Task: estimate the r2SCAN result for cubic BaCuAs (0 0 1) (P2₁3) (16.5-Å-thick slab).
Answer: electron affinity χ 1.86 eV